| crystal | system | method | remark | Bader charge of O (ground state) [e] | Bader charge of O (with the core hole, counting its charge) [e] |
|---|---|---|---|---|---|
| bare monoclinic HfO2(-111) | surface O atom (bonded to 2 Hf, and to W of the adsorbate; 0.2 Å above the adsorbate-free surface's top heavy atom) beside the adsorbed product of the step WF6 → WF5* + F*, coverage 0.76 per nm² | r2SCAN on r2SCAN+rVV10 geometries | the product may have lower forms | -1.14 | -0.73 |